DFT results

r2SCAN predicts that an O atom (bonded to 3 In and 1 Zn at 2.07 to 2.17 Å) in amorphous InGaZnO4 (a-InGaZnO4) (defect-free, quenched sample 7) (remark: such values missed their lab check; a learned potential made the glass) has a quadrupole coupling C_Q of ¹⁷O of -1.94 MHz and a field-gradient asymmetry η of 0.68.

harmonic transition-state theory on r²SCAN+rVV10//rev-vdW-DF2 gives the dissociation step *CH2C → *CH2 + *C on the (111) facet of Al3Sc terminated by both Al and Sc (remark: the same calculation in rev-vdW-DF2 missed its lab check on barriers; an adsorbed atom has sunk below the surface) a log10 of the backward rate constant in s⁻¹ (300 °C, per site at unit coverages) of -6.8.